r²SCAN run on Rb3Na6Sb2AsO12 [I222] finished: alloy formation enthalpy from the I-42m parent compounds RbNa2SbO4 and RbNa2AsO4 = 3.263 meV/atom